Mg substituting for In near the a-Al2O3/a-In3GaZn2O8 interface, 2.4 Å from interface 1 on the amorphous In3GaZn2O8 side
functional: HSE06
remark: one site in one model; a metastable level; the glass itself may hold the carrier; includes a wider rearrangement of the stack; this method missed its lab check
E(+1/0) − EV, with EV of amorphous In3GaZn2O8: 1.94 eV